α-In2Se3-type AlGaTe3 monolayer ordered Te-Al-Te-Ga-Te upward, polar form = the one with the fourfold metal at the bottom, this one polar too but AbBaC-stacked, on a lattice relaxed for itself by r²SCAN (remark: not checked against measurements; the gap closes away from the polar form, so it's sensitive to the k-mesh; the polar form is unstable) -> ΔE_tot w.r.t. the polar polymorph -2.75 meV per 5-atom cell
α-In2Se3-type Ga2SeTe2 monolayer ordered Se-Ga-Te-Ga-Te upward, polar form taken as the one with the 4-coordinated metal below, here a different polar stacking, AbBaC, at that form's lattice constant by r²SCAN (remark: not checked against measurements; rough, as the gap is nearly or fully closed; the gap closes away from the polar form, so it's sensitive to the k-mesh; the polar form is unstable) -> ΔE_tot w.r.t. the polar polymorph 0.45 meV per 5-atom cell